Relaxed structures from a DFT study of these cases:
- an O vacancy with added S near the interface of amorphous HfO2 on amorphous InGaZnO4
- an O vacancy near the interface of amorphous HfO2 on amorphous InGaZnO4

They can include metastable forms and reference structures, such as a clean host or a free molecule. Learned potentials proposed many of the starting structures, and made any amorphous part.

A periodic cell (Ga20Hf40In20O159SZn20, charge +4), relaxed in r2SCAN:
260
Lattice="11 0 0 0 11 0 0 0 26.3517" pbc="T T T"
O 7.88 1.116 0.093
O 6.018 8.42 0.2
In 1.657 9.301 0.319
O 4.284 5.748 0.522
O 5.146 0.104 0.559
Ga 0.694 4.34 0.725
O 10.184 5.558 0.795
O 3.384 8.279 0.796
In 9.571 2.076 1.036
Zn 5.203 2.06 1.104
O 0.143 7.918 1.124
O 7.621 9.834 1.544
O 7.11 5.428 1.683
Zn 6.916 7.485 1.68
In 9.658 9.537 1.941
In 4.818 9.592 1.941
O 0.701 10.27 1.92
In 1.839 1.03 2.014
O 0.621 2.796 1.961
O 1.723 5.359 1.978
Zn 7.247 0.622 2.149
O 3.595 2.163 2.252
Ga 8.916 5.5 2.259
O 8.732 7.469 2.325
In 3.572 6.615 2.36
O 6.579 2.419 2.455
Ga 0.606 6.791 2.519
O 9.239 0.802 2.73
O 9.161 3.653 2.683
Zn 2.899 3.805 2.88
O 5.324 7.756 2.856
O 3.172 10.456 2.912
Zn 6.195 4.223 3.003
O 1.934 7.819 3.2
O 4.466 4.891 3.492
O 5.825 10.862 3.474
O 10.394 5.923 3.621
Ga 1.589 9.614 3.66
Zn 4.217 0.974 3.778
In 0.058 3.85 3.805
Zn 8.138 2.457 3.968
O 10.344 9.268 3.986
O 1.212 0.629 4.153
O 7.635 5.96 4.513
In 9.098 7.589 4.539
O 1.953 4.017 4.563
In 10.187 0.364 4.666
In 5.785 7.195 4.822
Ga 6.821 10.368 4.911
O 3.667 6.856 5.01
O 7.292 8.643 5.037
O 6.732 3.289 5.096
O 10.149 2.638 5.205
O 8.162 0.663 5.28
O 3.754 1.766 5.461
In 3.622 4.812 5.537
O 2.1 9.454 5.502
Ga 7.265 4.829 5.938
In 2.055 0.62 6.144
Zn 5.453 2.134 6.153
Ga 3.041 8.043 6.229
O 6.014 0.046 6.435
O 5.664 5.66 6.383
O 9.951 7.535 6.452
O 10.978 10.762 6.547
Zn 0.405 8.837 6.748
O 4.79 8.486 6.841
Ga 10.646 3.057 6.934
Ga 7.781 0.899 7.142
O 0.151 4.764 7.358
O 8.41 4.893 7.375
O 3.233 4.519 7.529
Ga 9.844 6.073 7.498
O 1.828 7.513 7.489
O 0.999 1.93 7.634
Ga 4.932 10.149 7.625
O 9.25 2.121 7.787
O 6.54 2.175 7.763
Zn 5.687 7.009 7.802
O 3.217 10.798 7.784
Zn 1.742 5.678 8.117
O 8.557 10.559 8.145
In 10.457 0.439 8.524
In 7.907 3.391 8.944
O 7.21 7.301 8.949
O 0.71 9.677 8.889
Zn 2.07 2.372 9.103
Ga 4.25 4.539 9.095
O 10.389 6.731 9.208
O 5.835 10.496 9.194
O 4.618 6.447 9.298
Ga 2.493 10.074 9.34
In 7.715 9.196 9.387
Zn 5.628 1.589 9.475
O 3.914 2.724 9.525
O 6.12 4.367 9.501
O 2.486 5.525 10.042
Ga 0.079 8.317 9.957
O 3.836 9.029 10.049
O 2.185 0.572 10.345
O 9.343 4.042 10.299
O 7.412 1.931 10.444
Ga 3.357 7.231 10.488
O 10.109 0.999 10.597
In 6.417 6.115 10.56
Ga 9.792 5.758 10.651
O 9.53 9.022 10.664
O 1.322 2.974 10.895
O 1.582 7.98 10.982
Ga 5.161 10.154 11.078
O 5.143 1.034 11.39
O 7.02 9.595 11.386
O 8.308 6.432 11.536
Zn 0.677 0.374 11.557
In 8.316 0.381 11.578
In 3.322 1.964 11.575
Ga 1.88 4.634 11.58
In 10.354 3.013 11.809
O 0.168 5.4 11.793
O 4.781 6.759 11.934
Zn 6.452 2.608 12.055
O 3.595 4.017 12.058
O 6.318 4.5 12.459
In 8.743 8.342 12.547
O 4.511 9.585 12.697
O 0.915 10.037 12.826
Ga 1.277 8.272 12.851
Ga 4.647 5.149 12.957
O 7.532 1.507 13.218
O 10.889 1.532 13.201
Zn 7.859 5.357 13.253
O 2.153 6.659 13.35
O 10.574 7.566 13.274
Zn 5.589 8.118 13.264
O 2.833 1.174 13.441
O 8.828 10.265 13.422
O 1.348 4.011 13.508
O 9.552 4.29 13.566
Hf 0.226 5.731 13.937
O 7.369 7.366 13.872
Zn 3.277 10.335 13.941
Zn 10.652 10.652 14.143
Hf 1.439 2.248 14.408
O 4.289 5.419 14.75
O 2.05 8.818 14.767
Hf 7.759 0.444 14.876
O 4.731 8.146 14.991
Hf 3.005 7.053 15.234
O 7.382 4.922 15.306
O 9.766 6.062 15.426
O 5.589 2.767 15.53
O 5.977 0.006 15.625
Hf 9.153 3.935 15.589
O 0.878 0.4 15.675
O 8.607 2.026 15.796
O 0.076 3.003 15.811
O 1.306 5.984 15.774
O 2.829 2.533 15.899
Hf 7.71 6.972 15.937
O 3.624 10.562 16.047
O 9.363 10.627 15.964
Hf 5.51 4.632 16.219
O 7.383 8.951 16.332
Hf 4.561 1.377 16.444
Hf 5.331 9.221 16.545
Hf 1.664 9.751 16.634
O 5.981 6.602 16.777
Hf 10.312 1.325 16.876
O 0.143 8.416 16.997
O 3.152 8.074 17.117
Hf 10.843 6.375 17.275
O 9.729 4.544 17.421
Hf 2.207 3.468 17.546
O 8.921 7.266 17.549
Hf 9.18 9.29 17.624
O 4.191 4.17 17.705
O 6.785 4.034 17.965
O 5.652 1.205 18.109
O 10.571 10.756 18.191
O 1.505 5.229 18.284
O 9.19 2.013 18.437
O 0.646 2.452 18.364
O 2.336 10.273 18.429
O 3.249 2.007 18.503
O 5.19 9.42 18.609
O 7.968 10.484 18.72
S 6.899 5.138 19.133
Hf 3.395 8.435 19.132
Hf 5.185 2.937 19.219
Hf 10.223 3.714 19.228
O 10.472 5.979 19.388
O 1.449 7.959 19.72
Hf 9.496 0.559 19.805
Hf 6.281 0.035 19.863
Hf 2.631 0.639 19.932
O 8.248 4.715 20.009
O 3.657 6.611 20.042
O 9.779 8.659 20.023
O 6.837 2.321 20.245
Hf 1.473 5.966 20.275
O 4.576 1.163 20.509
O 0.456 0.189 20.686
O 0.621 4.058 20.714
O 3.25 9.815 20.683
O 9.674 2.402 20.845
O 4.29 3.765 20.825
Hf 9.325 6.704 20.907
O 8.015 0.153 21.123
Hf 0.45 9.128 21.127
O 2.291 1.966 21.48
O 5.917 9.791 21.508
Hf 7.608 3.45 21.751
Hf 4.387 5.597 21.787
O 0.083 7.005 21.783
O 7.849 7.722 21.824
Hf 0.403 2.332 21.972
O 6.406 5.155 22.13
O 2.339 5.825 22.115
Hf 4.138 2.307 22.444
O 8.938 5.257 22.477
Hf 4.104 9.304 22.501
Hf 7.816 9.67 22.487
O 2.005 8.702 22.567
O 9.979 9.468 22.623
O 4.928 7.37 22.779
O 6.185 2.481 22.92
O 4.025 0.251 22.982
O 8.784 2.721 23.278
O 4.028 4.236 23.301
Hf 7.067 6.644 23.448
O 0.526 0.818 23.502
Hf 1.472 6.985 23.523
O 0.451 3.428 23.589
O 8.434 0.001 24.084
O 7.001 8.688 24.105
Hf 9.609 4.415 24.313
O 3.213 2.104 24.408
Hf 10.346 10.392 24.454
Hf 7.351 1.962 24.598
O 0.034 6.004 24.581
O 3.902 9.268 24.637
O 6.064 0.345 24.653
O 2.915 6.385 24.738
O 5.756 5.921 24.875
O 8.5 6.335 24.895
O 0.557 8.62 24.93
Hf 4.077 0.281 25.054
Hf 1.124 2.023 25.077
Hf 3.845 4.369 25.294
O 8.014 3.746 25.405
Hf 4.499 7.439 25.537
Hf 10.062 7.246 25.849
Hf 7.216 10.021 25.835
O 5.4 3.155 25.871
O 10.568 3.269 25.911
O 9.192 9.17 25.876
O 10.749 0.707 25.981
O 2.107 3.707 26.051
O 2.318 0.379 26.21
Zn 6.651 4.792 26.279

A periodic cell (Ga20Hf40In20O159SZn20, charge +4), relaxed in r2SCAN:
260
Lattice="11 0 0 0 11 0 0 0 26.3517" pbc="T T T"
O 7.862 1.009 0.106
O 5.996 8.339 0.089
In 1.669 9.252 0.311
O 4.387 5.67 0.388
O 5.085 0.101 0.538
O 3.406 8.212 0.666
Ga 0.707 4.3 0.756
O 10.179 5.496 0.774
In 9.511 2.083 1.033
Zn 5.146 2.033 1.131
O 0.196 7.844 1.116
O 7.541 9.745 1.533
O 7.096 5.447 1.716
Zn 6.934 7.532 1.653
In 9.628 9.519 1.918
In 4.783 9.551 1.874
O 0.674 10.237 1.878
In 1.8 1.006 1.971
O 0.618 2.793 2
O 1.764 5.338 1.965
Zn 7.201 0.558 2.125
Ga 8.914 5.481 2.25
In 3.616 6.552 2.216
O 3.553 2.143 2.255
O 8.762 7.448 2.289
O 6.585 2.396 2.4
Ga 0.656 6.768 2.546
O 9.205 0.755 2.697
O 9.145 3.632 2.706
O 5.305 7.732 2.8
Zn 2.881 3.771 2.945
O 3.141 10.426 2.853
Zn 6.181 4.192 2.981
O 1.999 7.819 3.143
O 5.787 10.837 3.448
O 4.456 4.873 3.451
O 10.411 5.904 3.61
Ga 1.572 9.59 3.638
Zn 4.163 0.912 3.769
In 0.04 3.829 3.839
Zn 8.096 2.416 3.938
O 10.33 9.249 3.965
O 1.19 0.595 4.127
O 7.643 5.964 4.517
In 9.095 7.578 4.544
O 1.935 4.02 4.615
In 10.167 0.344 4.657
In 5.754 7.177 4.777
Ga 6.796 10.367 4.89
O 3.643 6.802 4.991
O 7.268 8.639 4.979
O 6.709 3.273 5.059
O 10.17 2.609 5.242
O 8.14 0.67 5.258
O 3.71 1.738 5.436
O 2.051 9.42 5.482
In 3.623 4.788 5.58
Ga 7.257 4.807 5.908
In 2.008 0.615 6.141
Zn 5.4 2.141 6.135
Ga 2.991 7.998 6.179
O 5.633 5.599 6.329
O 5.975 0.073 6.395
O 9.923 7.52 6.477
O 10.96 10.751 6.544
O 4.761 8.457 6.735
Zn 0.385 8.808 6.798
Ga 10.636 3.058 6.977
Ga 7.748 0.955 7.125
O 8.358 4.875 7.385
O 0.088 4.77 7.45
O 1.821 7.452 7.473
Ga 4.882 10.11 7.529
O 3.285 4.472 7.604
Ga 9.772 6.096 7.579
O 0.995 1.927 7.674
Zn 5.59 6.963 7.726
O 3.164 10.738 7.748
O 6.476 2.225 7.752
O 9.2 2.152 7.793
Zn 1.756 5.611 8.108
O 8.5 10.599 8.13
In 10.423 0.436 8.506
O 7.257 7.238 8.672
In 7.838 3.448 8.943
O 0.618 9.605 8.887
O 5.799 10.352 9.095
Zn 2.029 2.299 9.222
Ga 4.249 4.492 9.258
O 4.588 6.398 9.266
O 10.3 6.725 9.306
In 7.648 9.14 9.265
Ga 2.41 10.004 9.29
Zn 5.588 1.384 9.448
O 3.954 2.639 9.556
O 3.707 8.882 9.939
O 6.151 4.401 10.011
O 2.455 5.404 10.114
Ga 10.944 8.352 10.071
O 7.3 1.884 10.319
O 2.236 0.477 10.356
O 10.155 0.987 10.519
O 9.191 3.95 10.482
In 6.417 6.507 10.51
Ga 3.232 7.136 10.501
Ga 9.752 5.669 10.719
O 9.338 9.077 10.677
O 1.276 2.793 11.007
O 1.462 7.922 11.044
Ga 5.035 9.833 10.995
O 6.615 8.74 11.137
O 5.196 0.661 11.319
In 8.378 0.502 11.416
Zn 0.73 0.546 11.59
In 3.511 1.799 11.568
Ga 1.807 4.44 11.639
O 8.281 6.371 11.567
Zn 6.794 3.125 11.762
O 0.088 5.248 11.903
O 4.648 6.7 11.872
O 3.595 3.874 12.06
In 10.098 3.087 12.201
In 8.623 8.362 12.594
O 4.335 9.351 12.645
O 0.457 9.973 12.66
Ga 4.546 5.162 12.844
O 8.119 2.067 12.915
Ga 1.18 8.322 12.91
O 6.24 4.407 13.103
O 8.368 10.436 13.213
O 10.97 1.551 13.281
Zn 5.605 8.089 13.278
O 2.928 1.081 13.431
Zn 7.879 5.561 13.442
O 2.086 6.692 13.414
O 10.481 7.514 13.352
O 1.394 4.026 13.581
O 7.276 7.376 13.822
O 9.555 4.48 13.931
Zn 3.476 10.288 14.005
Hf 0.236 5.756 14.055
Zn 10.463 10.718 14.071
Hf 1.608 2.223 14.404
Hf 7.695 0.914 14.671
O 4.263 5.416 14.692
O 2.058 8.88 14.677
O 5.928 2.228 14.884
O 4.759 8.174 15.088
Hf 3.064 7.091 15.205
Hf 5.71 4.16 15.365
O 7.454 5.055 15.504
O 0.932 0.423 15.586
O 9.283 10.821 15.697
O 6.266 10.874 15.697
O 8.679 2.262 15.812
O 0.273 2.979 15.818
O 1.493 5.859 15.84
O 3.033 2.614 15.921
O 9.954 6.165 15.892
O 3.705 10.597 15.998
Hf 9.354 4.155 16.079
Hf 4.742 1.288 16.297
O 7.642 8.643 16.297
Hf 1.703 9.811 16.549
Hf 5.657 9.048 16.62
Hf 10.403 1.337 16.771
O 0.074 8.522 16.849
Hf 7.685 6.636 16.876
O 2.856 8.034 17.123
O 5.339 3.658 17.203
O 5.874 7.043 17.287
Hf 1.855 3.546 17.422
Hf 0.351 6.545 17.405
Hf 9.176 9.417 17.399
O 10.86 4.372 17.593
O 8.424 4.843 17.821
O 10.549 10.789 18.034
O 5.498 1.139 18.087
O 1.024 1.912 18.199
O 8.844 7.598 18.288
O 2.421 10.422 18.321
O 9.416 2.128 18.418
O 1.95 5.424 18.41
O 5.156 9.468 18.622
O 7.941 10.574 18.602
O 3.238 2.696 18.68
Hf 5.216 2.988 19.149
Hf 3.32 8.571 19.084
Hf 9.813 3.952 19.292
O 10.505 6.055 19.339
O 1.313 8.033 19.53
Hf 2.432 1.014 19.612
Hf 9.514 0.513 19.75
Hf 6.224 0.059 19.817
S 7.012 5.641 20.028
O 9.877 9.296 20.039
O 6.857 2.271 20.117
Hf 1.384 5.999 20.303
O 3.565 6.895 20.262
Hf 9.353 7.438 20.321
O 4.497 1.233 20.399
O 8.244 4.662 20.477
O 0.494 0.408 20.591
O 0.463 4.056 20.558
O 2.916 9.9 20.689
O 4.538 3.949 20.816
O 9.571 2.36 20.942
O 7.982 0.2 21.105
Hf 0.754 9.323 21.151
O 2.297 2.147 21.401
O 6.312 5.905 21.434
O 5.893 9.762 21.458
O 0.037 7.226 21.596
Hf 4.218 5.722 21.84
Hf 0.401 2.356 21.923
Hf 7.775 3.018 21.867
O 8.132 7.743 21.877
O 2.171 5.726 22.14
Hf 4.125 2.329 22.338
Hf 4.06 9.382 22.423
Hf 7.907 9.703 22.482
O 2.022 8.676 22.642
O 10.114 9.63 22.565
O 4.023 0.304 22.921
O 6.163 2.436 22.917
O 8.152 4.826 22.961
O 4.79 7.409 22.966
O 4.04 4.247 23.252
Hf 7.155 6.646 23.439
O 0.573 0.82 23.454
Hf 1.339 6.967 23.519
O 8.744 2.463 23.582
O 0.315 3.423 23.564
O 7.044 8.634 24.052
O 8.442 10.819 24.123
O 3.188 2.14 24.345
Hf 9.467 4.335 24.478
O 10.871 5.987 24.489
Hf 10.373 10.379 24.451
O 6.063 0.29 24.641
O 3.897 9.33 24.566
O 5.756 5.824 24.692
O 2.816 6.36 24.717
Hf 7.146 2.032 24.818
O 0.531 8.57 24.922
Hf 4.061 0.314 25.017
Hf 1.089 2.02 25.035
O 8.417 6.352 25.033
Hf 3.824 4.303 25.239
Hf 4.5 7.437 25.302
O 8 3.695 25.736
O 5.386 3.018 25.786
Hf 7.223 9.949 25.793
Hf 10.047 7.223 25.892
O 9.222 9.149 25.949
O 10.746 0.713 25.955
O 10.577 3.226 25.952
O 2.093 3.69 26.031
O 2.302 0.367 26.167
Zn 6.589 4.941 26.284

A periodic cell (Ga20Hf40In20O159SZn20, charge +4), relaxed in r2SCAN:
260
Lattice="11 0 0 0 11 0 0 0 26.3517" pbc="T T T"
O 7.874 1.063 0.071
O 5.963 8.427 0.12
In 1.642 9.338 0.281
O 5.165 0.105 0.511
O 4.259 5.784 0.484
O 3.356 8.295 0.741
Ga 0.8 4.324 0.776
O 10.271 5.557 0.837
In 9.506 2.155 0.997
Zn 5.236 2.054 1.084
O 0.158 7.961 1.11
O 7.578 9.787 1.545
Zn 6.954 7.539 1.605
O 7.138 5.453 1.683
In 4.808 9.587 1.888
In 9.656 9.585 1.916
O 0.702 10.311 1.888
In 1.852 1.054 2.001
O 0.684 2.835 2.029
O 1.775 5.378 2.014
Zn 7.25 0.598 2.128
O 3.635 2.161 2.24
Ga 8.941 5.525 2.279
O 8.775 7.486 2.284
O 6.642 2.427 2.39
In 3.585 6.618 2.364
Ga 0.615 6.805 2.486
O 9.245 0.814 2.675
O 9.191 3.671 2.69
O 5.343 7.763 2.804
Zn 2.925 3.771 2.948
Zn 6.187 4.222 2.906
O 3.173 10.454 2.883
O 1.934 7.845 3.174
O 5.827 10.871 3.439
O 4.49 4.875 3.465
O 10.422 5.952 3.634
Ga 1.573 9.63 3.636
Zn 4.211 0.945 3.768
In 0.087 3.886 3.838
Zn 8.131 2.469 3.919
O 10.347 9.309 3.963
O 1.224 0.631 4.141
O 7.679 6.006 4.496
In 9.135 7.625 4.543
In 10.197 0.401 4.647
O 1.983 4.036 4.624
In 5.808 7.224 4.776
O 3.676 6.827 4.931
Ga 6.84 10.403 4.875
O 6.746 3.302 5.047
O 7.315 8.68 5
O 8.173 0.709 5.25
O 10.21 2.647 5.226
O 3.738 1.763 5.432
O 2.068 9.442 5.484
In 3.678 4.806 5.57
Ga 7.286 4.841 5.875
In 2.042 0.639 6.14
Zn 5.431 2.178 6.104
Ga 3.014 8.008 6.138
O 5.663 5.637 6.309
O 6.001 0.101 6.372
O 9.957 7.551 6.482
O 10.981 10.77 6.537
O 4.782 8.469 6.706
Zn 0.428 8.827 6.785
Ga 10.676 3.07 6.966
Ga 7.768 0.992 7.112
O 0.123 4.783 7.432
O 8.386 4.911 7.355
O 1.866 7.445 7.447
Ga 4.911 10.129 7.495
O 3.337 4.48 7.597
Ga 9.812 6.113 7.565
O 1.034 1.941 7.671
O 6.489 2.262 7.719
Zn 5.592 6.976 7.725
O 3.193 10.75 7.744
O 9.23 2.179 7.776
Zn 1.796 5.606 8.08
O 8.502 10.646 8.145
In 10.451 0.441 8.48
O 7.263 7.249 8.659
In 7.848 3.489 8.884
O 0.669 9.603 8.883
O 5.798 10.367 9.073
Zn 2.067 2.282 9.231
In 7.636 9.157 9.233
Ga 4.262 4.502 9.267
O 4.588 6.422 9.267
O 10.328 6.705 9.304
Ga 2.454 10.019 9.289
Zn 5.576 1.374 9.428
O 3.983 2.643 9.586
O 6.165 4.45 10.021
Ga 10.974 8.341 10.046
O 3.708 8.894 10.014
O 2.491 5.368 10.117
O 7.265 1.945 10.243
O 2.289 0.483 10.368
O 10.183 0.984 10.479
O 9.136 3.976 10.491
In 6.422 6.556 10.514
Ga 3.233 7.124 10.507
O 9.359 9.065 10.612
Ga 9.747 5.683 10.73
O 1.262 2.774 10.987
O 1.46 7.855 11.051
O 6.599 8.734 11.107
Ga 5.025 9.811 11.082
O 5.24 0.627 11.342
In 8.347 0.562 11.275
Zn 0.752 0.555 11.565
In 3.566 1.771 11.615
Ga 1.823 4.395 11.624
O 8.285 6.397 11.577
Zn 6.906 3.296 11.671
O 0.098 5.209 11.892
O 4.64 6.707 11.886
O 3.606 3.847 12.091
In 10.121 3.101 12.182
In 8.628 8.398 12.522
O 0.518 9.947 12.63
O 8.158 2.152 12.788
Ga 4.583 5.149 12.821
O 4.332 9.362 12.771
Ga 1.161 8.271 12.915
O 8.305 10.483 13.027
O 6.312 4.477 13.126
O 10.948 1.522 13.249
O 10.48 7.469 13.343
O 2.879 1.044 13.446
Zn 5.572 8.08 13.356
Zn 7.92 5.697 13.55
O 2.099 6.684 13.472
O 1.356 3.935 13.57
O 7.286 7.506 13.803
O 9.507 4.498 13.934
Zn 10.383 10.683 13.918
Hf 0.271 5.676 14.052
Zn 3.376 10.274 14.123
Hf 1.543 2.143 14.443
Hf 7.699 1.01 14.49
O 4.296 5.375 14.662
O 5.835 2.231 14.755
O 1.999 8.83 14.798
Hf 5.763 4.153 15.3
Hf 3.061 6.991 15.271
O 4.8 8.06 15.291
O 9.2 10.905 15.421
O 0.871 0.337 15.606
O 6.378 10.958 15.627
O 8.569 2.343 15.726
O 7.407 5.206 15.665
O 1.691 5.564 15.843
O 0.188 2.869 15.881
O 10.223 6 15.863
O 2.947 2.503 15.97
Hf 9.349 4.187 16.114
O 3.878 10.578 16.069
Hf 4.761 1.391 16.328
Hf 5.687 9.333 16.483
Hf 1.298 9.639 16.595
Hf 10.192 1.197 16.66
O 7.444 8.224 16.703
O 10.824 8.271 16.997
O 5.374 3.423 17.109
O 2.44 7.799 17.181
O 5.083 6.296 17.32
Hf 0.571 6.37 17.381
Hf 1.78 3.352 17.502
Hf 7.219 6.317 17.476
O 10.827 4.263 17.731
O 8.377 4.705 17.885
Hf 9.037 8.947 17.907
O 10.411 10.576 17.876
O 5.559 1.022 18.13
O 2.281 10.249 18.236
O 0.911 1.753 18.332
O 9.223 1.935 18.316
O 2.037 5.205 18.546
O 5.189 9.262 18.471
O 7.844 10.412 18.543
O 3.257 2.439 18.645
S 5.123 5.703 18.825
O 8.19 7.316 18.901
Hf 3.258 8.613 18.986
Hf 5.267 2.899 19.216
O 10.624 6.302 19.214
Hf 9.613 3.733 19.342
Hf 2.344 0.87 19.586
Hf 9.484 0.422 19.677
O 4.328 6.694 19.793
Hf 6.125 10.764 19.763
O 1.645 7.867 19.885
O 9.848 8.999 19.9
O 7.086 3.142 20.017
Hf 1.249 5.763 20.341
O 0.48 0.172 20.541
O 4.904 1.298 20.53
O 3.242 9.968 20.523
O 0.38 3.972 20.6
O 8.776 5 20.656
Hf 9.204 6.948 20.651
O 9.676 2.141 20.792
O 7.857 0.138 20.908
O 4.391 3.879 20.852
Hf 0.536 9.171 21.156
O 2.293 1.968 21.339
O 5.866 9.651 21.467
O 10.966 7.085 21.741
Hf 0.376 2.228 21.896
Hf 7.531 3.816 21.891
O 7.947 7.821 21.927
O 6.339 5.451 22.039
Hf 4.348 5.601 22.02
O 2.33 6.002 22.01
Hf 4.161 2.299 22.355
Hf 4.032 9.367 22.443
O 9.985 9.61 22.524
Hf 7.806 9.786 22.464
O 1.976 8.782 22.567
O 4.093 0.281 22.909
O 6.157 2.618 22.927
O 4.8 7.461 22.941
O 8.501 5.324 23.161
O 8.757 2.769 23.274
O 3.96 4.219 23.349
O 0.571 0.799 23.445
O 0.441 3.391 23.522
Hf 1.342 7.058 23.529
Hf 7.092 6.767 23.566
O 8.448 0.084 24.023
O 7.035 8.806 24.091
O 3.195 2.058 24.315
Hf 9.701 4.26 24.377
Hf 10.329 10.432 24.435
O 10.853 6.062 24.518
O 6.081 0.359 24.59
Hf 7.304 2.007 24.61
O 3.831 9.343 24.599
O 2.792 6.429 24.704
O 5.682 5.862 24.815
O 0.526 8.634 24.88
Hf 4.098 0.314 25.016
Hf 1.194 2.008 25.044
Hf 3.961 4.353 25.371
O 8.208 6.599 25.388
Hf 4.413 7.473 25.449
O 8.168 3.635 25.62
O 5.461 3.051 25.78
Hf 7.205 10.043 25.827
O 10.767 0.737 25.921
Hf 9.997 7.264 25.919
O 9.22 9.271 25.896
O 10.708 3.255 25.963
O 2.203 3.673 26.073
O 2.337 0.42 26.193
Zn 6.941 5.043 26.167
